{"formula": "Si: the Si(001) surface with 3 O and 2 Si added, structure 21d0ca", "xc": "r2SCAN meta-GGA", "energy change from the start [eV]": -3.26}
{"formula": "SiO2: α-quartz with 1 Al, 1 C and 3 H added, and 2 Si removed, in charge state −1, structure d93e94", "xc": "PBEsol", "energy change from the start [eV]": 1.32}
{"formula": "HfO2: the (−111) surface of monoclinic HfO2 with 2 F, 2 N, 1 O and 1 H added, structure cf2b8e", "xc": "r2SCAN meta-GGA", "energy change from the start [eV]": -1.05}
{"formula": "GaN: GaN with 2 C and 1 Si added, and 1 Ga and 1 N removed, in charge state +2, structure 1de842", "xc": "PBEsol", "energy change from the start [eV]": -0.55}
{"formula": "Al2O3: α-Al2O3 with 4 N added and 2 O removed, in charge state −2, structure d91749", "xc": "PBEsol", "energy change from the start [eV]": 2.34}
{"formula": "SiC: 4H-SiC with 2 C, 1 F and 1 N added, in charge state +1, structure 95289f", "xc": "PBEsol", "energy change from the start [eV]": -0.78}
{"formula": "ZrO2: monoclinic ZrO2 with 1 N, 1 Ti and 1 H added, and 1 Zr removed, in charge state −2, structure 97c8fd", "xc": "PBEsol", "energy change from the start [eV]": -1.79}
{"formula": "WS2: monolayer WS2 with 4 O added and 1 S removed, structure ff47da", "xc": "r2SCAN meta-GGA", "energy change from the start [eV]": -0.56}
{"formula": "MoS2: monolayer MoS2 with 1 H added and 3 Mo removed, structure fb6acd", "xc": "PBEsol", "energy change from the start [eV]": -3.02}
{"formula": "In2O3: In2O3 with 1 Ga, 1 O and 1 H added, and 1 In removed, in charge state +1, structure 41832c", "xc": "r2SCAN meta-GGA", "energy change from the start [eV]": -0.47}
{"formula": "BN: monolayer hexagonal BN with 2 B and 2 O added, and 1 N removed, structure 5ade3f", "xc": "PBEsol", "energy change from the start [eV]": -0.38}
{"formula": "MgO: MgO with 1 B, 1 O and 2 H added, and 2 Mg removed, in charge state −1, structure 67a76a", "xc": "PBEsol", "energy change from the start [eV]": -1.06}
{"formula": "Cu: the Cu(111) surface with 3 O and 3 H added, structure 2092c6", "xc": "PBEsol", "energy change from the start [eV]": -0.25}
{"formula": "WSe2: monolayer WSe2 with 3 Si added and 2 Se removed, structure accbe0", "xc": "PBEsol", "energy change from the start [eV]": -1.73}